Computed values

| formula | symmetry | case | method | remark | result |
|---|---|---|---|---|---|
| BN | F-43m | C on B's site next to C on B's site, charge +1, Cs symmetry | PBEsol at r2SCAN's lattice | - | length of the shortest C–N bond at the defect center 1.427 angstrom; avg. C–N separation (3 N neighbours, C of the defect more distant from its closest N) 1.454 angstrom |
| alpha-Al2O3 | R-3c, no. 167 | pair made of aluminum-site carbon and oxygen-site nitrogen, q = 0, point group C1 | PBEsol at r2SCAN's lattice | - | C–N bond length at the defect 1.297 angstrom |
| beta-Si3N4 | P63/m, no. 176 | carbon interstitial, q = -2, point group C1 | HSE06 at r2SCAN's lattice | - | C–N bond length at the defect 1.482 angstrom |
| α-SiO2(0001) (quartz) with 9.7 geminal Si–OH groups per nm² | - | C atom (in C12H31N4W; bonded to N and 3 C; one of 2 alike) of reacted W(NtBu)2(NMe2)2 (turned into C12H31N4W (with H from the slab, on O)), coverage = 0.70/nm2 | r2SCAN+rVV10 | other products may be lower | r(C-N) 1.43 angstrom; d_min(C–C) 1.53 angstrom; length of the longest carbon–carbon bond 1.54 angstrom; z − z(top heavy atom of the adsorbate-free surface) 5.1 angstrom |